Simulation summary

Calculations on the (001) surface of BaCuSn2 (space group Cmcm) (9.2 Å film) with DFT (r2SCAN) yield a nearest-neighbor distance averaged over all atoms of 2.882 Å, an extent of the slab's atomic coordinates along the surface normal of 7.354 Å and a smallest interatomic separation of 2.584 Å.

Calculations on the (11-20) facet of zinc telluride (space group P6422) (film thickness 7.1 Å) with hybrid DFT (HSE06) yield a nearest-neighbor distance averaged over all atoms of 2.611 Å, an extent of the slab's atomic coordinates along the surface normal of 7.045 Å and a smallest interatomic separation of 2.530 Å.

Calculations on the (101) surface of α-CuAlBr4 (space group P-42c) (10.0 Å film) with hybrid DFT (HSE06) yield a nearest-neighbor distance averaged over all atoms of 2.327 Å, an extent of the slab's atomic coordinates along the surface normal of 8.915 Å and a smallest interatomic separation of 2.252 Å.

Calculations on the (11-20) surface of Li3AcBi2 (space group P-3m1) (4.8 Å film) with hybrid DFT (HSE06) yield a nearest-neighbor distance averaged over all atoms of 2.849 Å, an extent of the slab's atomic coordinates along the surface normal of 2.771 Å and a smallest interatomic separation of 2.712 Å.

Calculations on the (11-20) surface of Ru3CuAl2 (space group P-3m1) (8.4 Å film) with DFT (r2SCAN) yield a nearest-neighbor distance averaged over all atoms of 2.536 Å, an extent of the slab's atomic coordinates along the surface normal of 6.538 Å and a smallest interatomic separation of 2.516 Å.

Calculations on the (110) facet of In5NiCo4 (space group P4/mmm) (film thickness 4.4 Å) with DFT (PBEsol) yield a nearest-neighbor distance averaged over all atoms of 2.520 Å, an extent of the slab's atomic coordinates along the surface normal of 3.594 Å and a smallest interatomic separation of 2.332 Å.

With hybrid DFT (HSE06), we obtain for the (100) facet of Zn4HgSTe4 (space group Imm2) (film thickness 6.4 Å) a nearest-neighbor distance averaged over all atoms of 2.513 Å, an extent of the slab's atomic coordinates along the surface normal of 4.695 Å and a smallest interatomic separation of 2.269 Å.

Calculations on the (10-10) facet of Mg2K2Si2O7 (space group P-31m) (film thickness 13.2 Å) with hybrid DFT (HSE06) yield a nearest-neighbor distance averaged over all atoms of 1.854 Å, an extent of the slab's atomic coordinates along the surface normal of 12.69 Å and a smallest interatomic separation of 1.622 Å.

Calculations on the (110) facet of MoV2Nb (space group P4/mmm) (film thickness 8.7 Å) with DFT (r2SCAN) yield a nearest-neighbor distance averaged over all atoms of 2.572 Å, an extent of the slab's atomic coordinates along the surface normal of 6.578 Å and a smallest interatomic separation of 2.517 Å.

With DFT (r2SCAN), we obtain for the (100) facet of Ga2Sr2BaSi2 (space group Immm) (film thickness 10.4 Å) a nearest-neighbor distance averaged over all atoms of 2.841 Å, an extent of the slab's atomic coordinates along the surface normal of 9.315 Å and a smallest interatomic separation of 2.362 Å.

With hybrid DFT (HSE06), we obtain for the (110) surface of Ba2Zr3O8 (space group C2/m) (11.5 Å film) a nearest-neighbor distance averaged over all atoms of 2.103 Å, an extent of the slab's atomic coordinates along the surface normal of 9.717 Å and a smallest interatomic separation of 1.878 Å.

Calculations on the (11-20) facet of dipotassium ditelluride (space group P63/mmc) (film thickness 8.3 Å) with hybrid DFT (HSE06) yield a nearest-neighbor distance averaged over all atoms of 3.117 Å, an extent of the slab's atomic coordinates along the surface normal of 5.542 Å and a smallest interatomic separation of 2.787 Å.

With DFT (r2SCAN), we obtain for the (001) facet of IrCa2Sr (space group Cmcm) (film thickness 9.2 Å) a nearest-neighbor distance averaged over all atoms of 2.964 Å, an extent of the slab's atomic coordinates along the surface normal of 8.065 Å and a smallest interatomic separation of 2.892 Å.

With DFT (PBEsol), we obtain for a (100) slab of Cu3Pd (thickness ~7 Å, Li replacing the outermost Cu atoms) a nearest-neighbor distance averaged over all atoms of 2.499 Å, an out-of-plane distance between the outermost atoms of 5.734 Å and a substituent–host nearest-neighbor distance in the film of 2.469 Å.

With DFT (r2SCAN), we obtain for the (110) facet of NiRu2Y3 (space group P4/mmm) (film thickness 9.5 Å) a nearest-neighbor distance averaged over all atoms of 2.807 Å, an extent of the slab's atomic coordinates along the surface normal of 7.280 Å and a smallest interatomic separation of 2.745 Å.

Calculations on the (100) facet of kullerudite (nickel diselenide) (film thickness 9.7 Å) with DFT (r2SCAN) yield a nearest-neighbor distance averaged over all atoms of 2.358 Å, an extent of the slab's atomic coordinates along the surface normal of 9.165 Å and a smallest interatomic separation of 2.255 Å.